Calculated properties

Calculations on ordered SrIn0.5Ga2Al1.5 [P-4m2] with DFT (r2SCAN) yield a bulk modulus B of 56 GPa.